First-principles data

Task: estimate the DFT (PBEsol) result for the (110) surface plane of V5Ir4Pt (P4/mmm, No. 123) (7.7 Å film).
Answer: surface energy 3.31 J m-2

Q: What does r2SCAN meta-GGA give for B incorporated on the S sublattice (6-fold site) in V3S4 (P63/m, No. 176) (1 in 16)?
A: The average DOS within approximately ±0.4 eV of the Fermi level is 0.544 states/eV per atom.

Q: What does PET-OMat-S (machine-learned potential) give for YScSe2 (R3m)?
A: The formation energy is -1.69 eV per atom.

Q: What does PBEsol+U give for a neutral Cr interstitial in RbScCr2O8 (C2/m, No. 12) (36-atom cell)?
A: The total magnetic moment per cell is 6 μB and the largest local spin magnetic moment μ_spin is 3.137 μB.